stannite Ag2CdGeSe4 by PET-MAD-S 1.6 (machine-learned potential) (remark: without LO-TO splitting) -> highest Γ-point phonon frequency 260 cm-1